formula	theory	grain boundary segregation energy per defect [eV]	E_GB [J/m²]
S-doped Cu Σ13(510) grain boundary (configuration 2, interstitial site 2)	r2SCAN (on a learned potential's structure, coarse mesh)	-1.06	0.576